DFT results

With r²SCAN, we obtain for the (10-12) surface plane of trigonal Si11As4 (P-3m1, trigonal) a surface energy γ of 1.2 J m⁻².
Calculations on the (311) surface plane of cubic NiSi2 (Fm-3m, cubic) (NSP calculation) with r²SCAN yield a surface energy γ of 1.4 J m⁻².
Calculations on the (100) surface plane of rock-salt GeS (Fm-3m, cubic) with r²SCAN yield a surface energy γ of 0.1 J m⁻².
Calculations on the (321) surface plane of cubic Fe7Sn (Im-3m, cubic) with r²SCAN yield a surface energy γ of 2.0 J m⁻².
With r2SCAN+rVV10, we obtain for the (100) surface plane of monoclinic LaInBiAs (P21/m, monoclinic) a surface energy γ of 0.7 J m⁻².
With r2SCAN+rVV10, we obtain for the (10-10) surface plane of wurtzite GaAs a surface energy γ of 0.7 J m⁻². As measured, GaAs (zinc-blende, F-43m) has a surface energy of 0.86 J/m² ((110) face).
With r2SCAN+rVV10, we obtain for the (0001) surface plane of rhombohedral BiSb3Te6 (R3m, rhombohedral) a surface energy γ of 0.2 J m⁻².
With r²SCAN, we obtain for the (105) surface plane of tetragonal SrPd2Al2 (I4/mmm, tetragonal) a surface energy γ of 0.9 J m⁻².
With r2SCAN+rVV10, we obtain for the (150) surface plane of orthorhombic YGe3 (Cmcm, orthorhombic) a surface energy γ of 1.1 J m⁻².
Calculations on the (1-10) surface plane of triclinic Ca3As2O6 (P-1, triclinic) with r²SCAN yield a surface energy γ of 0.5 J m⁻².
With r²SCAN, we obtain for the (100) surface plane of orthorhombic Fe14CoAl (Cmmm, orthorhombic) a surface energy γ of 2.4 J m⁻².
Calculations on the (110) surface plane of monoclinic Ag2GeTe3 (Cc, monoclinic) with r2SCAN+rVV10 yield a surface energy γ of 0.4 J m⁻².